We ran DD-PBE0 on HSE06 geometries on Ag on Ti's site in tetragonal SrTiO3 (space group I4/mcm) (charge -1, spin 1, about C1 symmetry, nucleus: Ti with 6 O at 1.88 to 2.04 Å, 3.94 Å from the atom with the most spin) (remark: hardly checked against measurements for such a metal; some of the distortion may be the host's own) and found that its isotropic ⁴⁷Ti hyperfine coupling a is -5.15 MHz and its axial ⁴⁷Ti hyperfine coupling b (A∥ = a + 2b) is -1.17 MHz. When the Mg$_{Ti}$–H$_{i}$ complex in anatase O$_2$Ti (charge 0, spin 1/2, about Cs symmetry, nucleus: Ti with 6 O at 1.84 to 2.06 Å, 2.06 Å from the atom with the most spin, the higher in isotropic coupling's size of 2 such) is calculated with PBEsol on HSE06 geometries (remark: this charge is never the stable one), the isotropic ⁴⁷Ti hyperfine coupling a is 2.68 MHz, the axial ⁴⁷Ti hyperfine coupling b (A∥ = a + 2b) is -0.14 MHz, the quadrupole coupling eQVzz/h of ⁴⁷Ti is 13.2 MHz and the net spin on the atom (in its Voronoi cell) is -0.023 electrons. When Na on Mg's site next to Ti on Mg's site in MgO (space group Fm-3m) (charge -1, spin 1, about C2v symmetry, nucleus: Ti with 6 O at 2.13 to 2.20 Å, part of the defect and with the most spin) is calculated with HSE (remark: transition-metal guests' couplings missed their lab check; much of the isotropic part may be the PAW potential's error; the orbital term is left out, and may be large), the isotropic ⁴⁷Ti hyperfine coupling a is 39.3 MHz.